Compound; System; Method; a_iso(¹¹B) [MHz]; b(¹¹B) (A∥ = a + 2b) [MHz]; e²qQ/h for ¹¹B [MHz]; Spin density integrated over the atom's Voronoi cell [electrons]
h-BN; C–C defect pair (C_N–C_N), at the measured lattice, charge -1, spin 1/2, about C2v symmetry, nucleus: B with 3 N at 1.43 to 1.46 Å, 2.91 Å from the atom with the most spin, mean of 2 alike; DD-PBE0 on HSE06 geometries; -1.49; 0.41; 3.70; -0.002